Simulation summary

- Sn3Ge [I-42d], on the lattice of Sn3Pb: r²SCAN average nearest-neighbour interatomic distance 2.999 angstrom, average distance from the Ge site to its 6 nearest neighbors 3.026 angstrom
- W4Ge3Si5 [Cm], +3.6% biaxial strain in the (010) plane, other dimensions held: r²SCAN average nearest-neighbour interatomic distance 2.655 angstrom, shortest bond length from Si to its first coordination sphere 2.640 angstrom, maximum first-shell bond length around silicon 2.826 angstrom